DFT results

With r2SCAN with semicore states, we obtain for an O atom (bonded to 2 In and 2 Zn at 1.99 to 2.19 Å) in a-InGaZnO4 at a low density of 5.24 g/cm³ (pristine, quenched model 6) (remark: such values missed their lab check; a learned potential made the glass) a C_Q(¹⁷O) of -1.44 MHz.